intermediate in the aqueous cleavage of the Si-C bond of SiF3-C2H5 (a cluster model of a low-k film, as made or after a plasma) by F⁻, 3 further explicit waters, etchant at 1 mol/L, associative path; at this point: adduct by B3LYP-D4/C-PCM => silicon–carbon separation along the bond to the leaving group 1.899 Å, Si–O bond distance (new bond) 2.094 Å, angle between the newly formed bond and the leaving-group bond 178 deg